Computed values

| crystal | case | functional | remark | result |
|---|---|---|---|---|
| RhCl(CO)2* → RhCl(CO)* + CO* on Rh(111) | - | rev-vdW-DF2 | this method missed its lab check | activation barrier from the adsorbed reactant 0.29 eV; energy of the transition state relative to the gas-phase reactant -3.29 eV |
| an interstitial O2 molecule in amorphous In-Ga-Zn oxide (In:Ga:Zn = 1:2:1) | at a site beside a void where it rests at charge 0 as a triplet O2 molecule, with O bonded to no metal, and O bonded to no metal | r2SCAN | a learned potential made the glass; not checked against measurements, and a related check on crystals missed; one site in one model | transition level below conduction band (0/-1) 0.54 eV |